First-principles data

Q: What does r2SCAN give for hexagonal Hf5Si3(11-22) [P63/mcm]?
A: The work function is 3.8 eV.

Task: estimate the r2SCAN result for the (10-10) surface of Zr6PtSb2 [P-62m].
Answer: work function 3.9 eV

Q: What does r2SCAN give for orthorhombic molybdenum diphosphide(010) [Cmc21]?
A: The work function is 4.9 eV.

Q: What does r2SCAN give for orthorhombic AlMnY(211) [Imma]?
A: The work function is 3.7 eV.

Task: estimate the r2SCAN result for the (130) surface of MnB [Cmcm].
Answer: work function 4.4 eV

Q: What does r2SCAN give for the (311) surface of La2AgAuCd [Cmmm]?
A: The work function is 3.1 eV.

Task: estimate the r2SCAN result for the (100) surface of Hf2Ni [I4/mcm] (no spin).
Answer: work function 3.8 eV

Task: estimate the r2SCAN result for rhombohedral WV7(01-12) [R-3m].
Answer: work function 4.7 eV